| compound | system | method | remark | Hirshfeld spin density on the terminal H of the central Si atom | sum of Hirshfeld atomic spin populations over the methyl ligand |
|---|---|---|---|---|---|
| gaseous Si(O)HMe⁺ | doublet, cation of: hydrido(methyl)oxosilicon | ωB97X-D3(BJ) | the ion is at best metastable | 0.03 | 0.04 |